When an isolated [110] wire in vacuum, 1.09 nm in diameter, of Ru2Al3 (space group I4/mmm, no. 139) (30 atoms per repeat, as Al18Ru12) is calculated with r²SCAN (remark: not checked against measurements; magnetic here, unlike the bulk, perhaps spuriously), the energy per atom relative to the bulk crystal at 0 K is 0.802 eV/atom and the excess energy normalized by the nominal surface area at 0 K is 2.59 J/m^2. We ran PBEsol + non-self-consistent spin-orbit coupling on rescaled r2SCAN geometries on a freestanding 0.64 nm (110) film of HfN (space group Fm-3m, no. 225) (4 atomic layers) (remark: functionals differ widely on its moments; run without spin, though it may be magnetic) and found that its g(E_F), electronic density of states per atom at the Fermi level is 0.458 states/(eV atom).